First-principles data

AuLaBaSe3 (P21/m)
functional: r2SCAN+rVV10
m*h,b: 0.37 m_e
effective mass of holes at 4° to the bc-plane normal: 6.7 m_e
hole effective mass at 4° from the c axis: 30 m_e

CdLiBO3 (P-1)
functional: r2SCAN
effective mass of holes in a direction inclined at 17° to [011]: 2.6 m_e
effective mass of holes in a direction inclined at 15° to [1−11]: 4.1 m_e
effective mass of holes in a direction inclined at 24° to [10−1]: 14 m_e